Ca2Zr7O16 (space group R-3), T/K = 300 by r²SCAN => κL along a in a single 100 nm grain 3.6 W/m-K, κL ∥ b (within one 100 nm grain) 3.6 W/m-K, lattice thermal conductivity along the c axis within a single 100 nm grain 3.3 W/m-K
YBiMg2O6 (space group R3), holes by r2SCAN + SOC (remark: The holes are so heavy that they may hop rather than move in bands, which the calculation assumes) => highest power factor normalised by the relaxation time at 300 K 22 ×10¹⁰ W/(m K² s), highest power factor normalised by the relaxation time at 600 K 23 ×10¹⁰ W/(m K² s), highest power factor normalised by the relaxation time at 900 K 23 ×10¹⁰ W/(m K² s)
CaSb2F8 (space group C2/m) by HSE06 => high-frequency dielectric constant 2.50, optical refractive index 1.58, optical birefringence 0.078, normal-incidence reflectance below the band gap 0.051, electronic contribution to the polarizability 13.6 Å³ per formula unit
BeAs2 (space group C2/c) by HSE06 + SOC => thermoelectric power of the undoped crystal at 600 K 32 uV/K, thermoelectric power of the undoped crystal at 900 K 16 uV/K